Simulation summary

* initially bare 4H-SiC(11-20) after adsorption of 14.9 HCl per nm², removal of one surface atom as SiCl4(g), 1.07 nm² cell: r2SCAN+rVV10 (remark: not checked against measurements; a rebuilt layer, which a real surface needn't reach; an upper bound) removal energy (at the easiest site found, with any ligands taken from the surface) 3.91 eV
* S-covered W(110) at a coverage of 7.1 S atoms/nm², starting from the clean surface, removal of one surface atom as W(g), 0.85 nm² cell: r2SCAN+rVV10 (remark: not checked against measurements; an upper bound) removal energy (at the easiest site found, with any ligands taken from the surface) 9.17 eV
* initially bare Si(111), with adatoms and rest atoms (2×2), after adsorbing 7.8 Br per nm², removal of one surface atom as SiBr(g), 1.53 nm² cell: r2SCAN+rVV10 (remark: not checked against measurements; a rebuilt layer, which a real surface needn't reach; an upper bound) removal energy (at the easiest site found, with any ligands taken from the surface) 4.56 eV
* H-terminated Ge(100)-(2×1), one H per dimer atom, after substituting Cl for 0.8 H per nm², removal of one surface atom as GeCl(g), 1.28 nm² cell: HSE06//r2SCAN+rVV10 (remark: not checked against measurements; an upper bound) removal energy (at the easiest site found, with any ligands taken from the surface) 4.89 eV
* F-substituted α-quartz SiO2(0001) (2.8 O nm⁻² removed from the clean siloxane surface, 2 F added per O removed), removal of one surface atom as SiF4(g), 1.44 nm² cell: rev-vdW-DF2//r2SCAN+rVV10 (remark: not checked against measurements; an upper bound) removal energy (at the easiest site found, with any ligands taken from the surface) 6.08 eV
* initially bare Nb(110), after adsorbing 9.8 Br per nm², removal of one surface atom as NbBr3(g), 0.92 nm² cell: rev-vdW-DF2//r2SCAN+rVV10 (remark: not checked against measurements; an upper bound) removal energy (at the easiest site found, with any ligands taken from the surface) 4.34 eV
* pristine GaAs(110) after adsorption of 6.7 HCl/nm², removal of one surface atom as GaCl(g), 1.35 nm² cell: HSE06//r2SCAN+rVV10 (remark: not checked against measurements; a rebuilt layer, which a real surface needn't reach; an upper bound) removal energy (at the easiest site found, with any ligands taken from the surface) 1.91 eV
* hydroxyl-terminated bixbyite Y2O3(111) (3.1 bridging OH nm⁻²) with an additional 0.5 HCl nm⁻² adsorbed, removal of one surface atom as H2O(g), 1.94 nm² cell: r2SCAN+rVV10 (remark: not checked against measurements; an upper bound) removal energy (at the easiest site found, with any ligands taken from the surface) 2.20 eV